DFT results

Within HSE06-D3(BJ)//r2SCAN+rVV10, the reaction O-H* + MoO2Br2 → O-MoO2Br* + HBr at a full inhibitor layer of acetic acid (bound by AcOH + OH* → C2H3O2* + H2O; 3.4 per nm²) on amorphous SiO2 with 4.1 OH per nm² (1.45 nm² cell) (remark: not checked against measurements; one patch of a glass that a learned potential made; the slab has a lower form) is found to have a transition-state energy (relative to the separated reactants) of 0.71 eV, an activation barrier (from the adsorbed state) of 1.64 eV, a shift of the transition-state energy by the inhibitor (inhibited less uninhibited surface, each at its best site) of 0.77 eV, a reaction energy (from the separated reactants to the adsorbed products) of -0.32 eV and a reaction energy (from the separated reactants to the separated products) of 0.07 eV.